Calculated properties

Q: What does r2SCAN meta-GGA give for an O atom (bonded to 1 In, 2 Ga and 1 Zn; 3.91 Å from the defect) at interstitial H (charge -1; as H on metal; nearest metals Ga at 1.9 Å, In at 1.9 Å, Ga at 3.2 Å, Ga at 3.2 Å and Ga at 3.4 Å) in amorphous InGaZnO4 (remark: not checked against measurements; a learned potential made the glass; usually not the lowest form at this charge; includes a lasting rearrangement of the glass; without the cell's charged background, about 0.2 eV higher per unit of positive charge; with the core hole its sign may differ)?
A: The O 1s XPS binding energy shift (initial-state approximation) referenced to the mean of all O sites in the defect-free film is 0.99 eV and the O 1s BE shift (initial state only, same atom, defective minus pristine) is 0.00 eV.